First-principles data

| Formula | System | Functional | Remark | Result |
|---|---|---|---|---|
| hydroxylated (101) face of α-cristobalite SiO2 with 4.9 OH nm⁻² present as single silanols | band of the rock of CH3 bonded to Si (mixed with the antisymmetric Si-C stretch of CH3 bonded to Si; the 2nd highest in wavenumber of 3 such; 2 modes per cell) at the reacting site before the step O-SiMe3* + HfCl4 → O-HfCl3* + SiMe3Cl (earlier: SiMe3(NMe2) binds at O-H and loses NMe2 as HNMe2), 1.6 nm² cell | DFT-PBEsol | not checked against measurements; rough, from few k-points | in-plane infrared intensity Ix + Iy per cell 86 km/mol |
| bare Ru(0001) | band of the antisymmetric C-H stretch of CH2 bonded to C and Ru (one mode per cell) at the reacting site after the step Pt(MeCp)Me3 → C9H15Pt* + H* (Pt(MeCp)Me3 dissociates at a C-H bond of the ring's methyl), 1.0 nm² cell | r²SCAN+rVV10 | not checked against measurements; the product may have lower forms | out-of-plane IR intensity per cell 0.0 km/mol |
| β-phase Si3N4 (0001) surface with areal densities of 6.0 NH2/nm² and 6.0 NH/nm² | band of the twist of NH2 bonded to Hf and Si (one mode per cell) at the reacting site after the step N-H* + Hf(NEtMe)4 → N-Hf(NEtMe)3* + HNEtMe, 1.5 nm² cell | rev-vdW-DF2 | not checked against measurements; the product may have lower forms | out-of-plane IR intensity per cell 1.0 km/mol |
| silicon (111) surface terminated with one OH group per outermost atom | band of the O-H stretch of hydrogen-bonded OH bonded to Si (one mode per cell) at the reacting site after the step O-H* + HfCl4 → O-HfCl3* + HCl, 1.2 nm² cell | DFT-PBEsol | not checked against measurements; an idealized termination; the product may have lower forms | out-of-plane IR intensity per cell 100 km/mol |
| amorphous InGaZnO4 surface model (OH coverage = 6.9 nm⁻²) | band of the umbrella of CH3 bonded to Ga (2 modes per cell) at the reacting site before the step O-GaMe2* + H2O → O-GaMe(OH)* + CH4 (earlier: GaMe3 binds at O-H and loses Me as CH4), 1.2 nm² cell | DFT-PBEsol | not checked against measurements; one small patch, and a learned potential made the glass; noisy force constants; rough, from few k-points | in-plane infrared intensity Ix + Iy per cell 15 km/mol |